HAlSO5 (space group C2/c), Ga substituting for Al, 1 in 4; DFT-r2SCAN; calculated width of the largest electronic gap close to E_F: 6.113 eV; calculated energy of the lowest unoccupied state relative to the highest occupied state: 6.113 eV
intermetallic TaRuCo(101̄0) surface (space group P6₃/mmc, hexagonal), slab thickness = 7.3 Å; DFT-PBEsol; average distance from each atom to its closest neighbor: 2.404 Å; geometric slab thickness excluding atomic radii: 5.913 Å; smallest interatomic separation: 2.259 Å
Nb2Co3Cu (space group Ama2), (010) surface, 8.2 Å film; DFT-r2SCAN; DOS within ~0.2 eV of E_F: 0.745 states/eV per atom; spin polarisation near the Fermi level: -5.16 %; maximum local spin moment: 1.998 μ_B
Si₄C₃Ge(110) surface (space group Pmc2₁, orthorhombic), slab thickness = 8.6 Å; EV93; calculated energy gap: 1.14 eV
double perovskite MgLa₂GeO₆, Ca substituting for La, 1 in every 8 substituted; TASK; total magnetization of the cell: 0.990 μ_B; maximum local spin moment: 0.047 μ_B
intermetallic Sr₂AgZn (space group P4/mmm, tetragonal); DFT-r2SCAN; heat of formation: -0.19 eV atom⁻¹
intermetallic Ag₅Al₃ (space group C2/m, monoclinic); mBEEF; DOS within ~0.4 eV of E_F: 0.240 states/eV per atom
intermetallic ZrPdNiSn (space group F4̄3m, cubic); DFT-PBEsol; heat of formation: -0.63 eV atom⁻¹
intermetallic PtPd₂Au (space group C2/m, monoclinic); PET-OMat-S (machine-learned potential); heat of formation: -0.05 eV atom⁻¹
Cu6Zn5Ge (space group P2/m), neutral Cu vacancy (next to 4 Cu, 2 Ge and 6 Zn), 24-atom cell; DFT (LDA); DOS within ~0.4 eV of E_F: 0.260 states/eV per atom
ordered Sn₀.₅Si₃Ge₁.₅C₂ (space group Cm, monoclinic), neutral vacancy on the C sublattice (site 2 of 4), cell size N_atoms = 42; DFT-HSE06; DOS within ~0.4 eV of E_F: 0.133 states/eV per atom
barium ruthenium nickel oxide Ba₃Ru₂NiO₉ (space group P3̄m1, trigonal); DFT-PBEsol (remark: not the ground state); spin polarisation near the Fermi level: 2.73 %; maximum local spin moment: 1.599 μ_B